Simulation summary

| compound | symmetry | method | remark | result |
|---|---|---|---|---|
| Pr<sub>3</sub>Ta<sub>2</sub>N<sub>6</sub> | I4/mmm | PBEsol, Reuss's bound at 300 K | - | Reuss bulk modulus at 300 K by PBEsol 171.4 GPa |
| ScMgZr | P4mm | anisotropic Eliashberg theory in PBEsol | - | superconducting temperature by anisotropic Eliashberg theory 1.7 K |
| Na<sub>4</sub>Sn<sub>3</sub>F<sub>10</sub> | C2/c | r2SCAN | - | calculated Kane energy of the transition across the least direct gap 0.18 eV |
| CaZnSn | P6<sub>3</sub>mc | r2SCAN+rVV10 | - | formation energy -0.61 eV per atom |
| Heusler LiNi<sub>2</sub>Ge | Fm-3m | r2SCAN | - | plasma energy in r2SCAN 6.51 eV; resistivity at 300 K of a square wire 8 nm wide in r2SCAN 20.5 μΩ cm; phonon-limited resistivity at 77 K by Ziman's formula in r2SCAN 1.63 μΩ cm; rise of the phonon-limited resistivity with temperature at 300 K in r2SCAN 0.36 % per K; Drude lifetime of the electrons at 300 K 11.9 fs; ratio of the highest to the lowest resistivity by direction in r2SCAN 1 |
| Li<sub>2</sub>PdAu | I4/mmm | r2SCAN | - | magnetic moment 0.00 μB per atom |
| BiMoSbO<sub>6</sub> | Pca2<sub>1</sub> | r2SCAN, of the electrons alone, at long wavelengths | - | refractive index 2.358; birefringence 0.125 |
| AsBrCl<sub>4</sub> | F-43m | rev-vdW-DF2 | the magnetic order is undecided | magnetic moment 0.10 μB per atom |